Calculated properties

With DFT-HSE06, we obtain for CaCs2GeCl6 (Fm-3m, no. 225) a calculated energy gap of 4.71 eV.
Calculations on CsClF2 (Pnma, no. 62) with DFT-HSE06 (remark: without LO-TO splitting) yield a highest Γ-point phonon frequency of 537 cm^-1.
Calculations on Ba2BiF4 (R3m) with r2SCAN+rVV10 yield a mass density of 5.83 g cm⁻³, an energy relative to competing phases of 61 meV/atom and an energy of cohesion of 5.04 eV/atom.
Calculations on titanium oxide (Ti3O5) (C2/m, no. 12) with DFT-r2SCAN yield a root mean square Fermi velocity of 2.63 10⁵ m/s.